Computed values

At the PBEsol on r2SCAN+rVV10 geometries level, the short-circuited W(110)/Pca2_1-HfO2(001)/W(110) heterostructure (8 cation planes thick, bcc W strained to fit the film, abrupt single-domain model, polarization counted from cubic fluorite, polarized from bottom to top, with one O moved from the film's outermost layer into the electrode at the top interface, one per 79 Å², neutral cell) (remark: the same calculation in r2SCAN+rVV10 missed its lab check) shows a total-energy change for uptake of that oxygen atom by the electrode of 3.10 eV.
At the PBEsol with a finer k-mesh on r2SCAN+rVV10 geometries level, a shorted capacitor of polar (Pca21) Hf0.5Zr0.5O2 (001) between Ti(0001) electrodes (8 cation planes thick, ordered alloy, hcp Ti strained to fit the film, abrupt single-domain model, polarization counted from cubic fluorite, polarized from bottom to top, with one O moved from the film's outermost layer into the electrode at the bottom interface, one per 79 Å², neutral cell) (remark: the same calculation in r2SCAN+rVV10 missed its lab check; the film became distorted at an interface) shows a total-energy change for uptake of that oxygen atom by the electrode of 0.04 eV.
According to LDA on r2SCAN+rVV10 geometries, the short-circuited Ru(0001)/Pca2_1-HfO2(001)/Ru(0001) heterostructure (8 cation planes thick, hcp Ru strained to fit the film, abrupt single-domain model, polarization counted from cubic fluorite, polarized from bottom to top, with one O moved from the film's outermost layer into the electrode at the bottom interface, one per 79 Å², neutral cell) (remark: the same calculation in r2SCAN+rVV10 missed its lab check; the electrode is strained by up to 6.4%; the moved atom left the layer that it was put in) has a total-energy change for uptake of that oxygen atom by the electrode of 3.33 eV.
According to spin-polarized r2SCAN+rVV10 on geometries relaxed without spin, an orthorhombic (Pca2_1) ZrO2(001) ferroelectric capacitor with O-terminated RuO2(100) electrodes at zero bias (8 cation planes thick, rutile RuO2 strained to fit the film, abrupt single-domain model, polarization counted from cubic fluorite, polarized from bottom to top, with one O moved from the film's outermost layer into the electrode at the bottom interface, one per 80 Å², neutral cell) (remark: the same calculation in r2SCAN+rVV10 missed its lab check; an electrode reconstructed; an energy is sensitive to spin; includes a change in the film far from the defect; the film's middle turned into the tetragonal phase) has a total-energy change for uptake of that oxygen atom by the electrode of 5.12 eV.
At the r2SCAN+rVV10 level, a shorted capacitor of polar (Pca21) ZrO2 (001) between O-ended IrO2(100) electrodes (8 cation planes thick, rutile IrO2 strained to fit the film, single domain, polarization counted from cubic fluorite, polarized from bottom to top, with one O moved from the film's outermost layer into the electrode at the top interface, one per 80 Å², neutral cell) (remark: this method missed its lab check; an electrode reconstructed; the film didn't stay uniform, so its phase and any polarization are only the starting ones) shows a total-energy change for uptake of that oxygen atom by the electrode of 5.89 eV.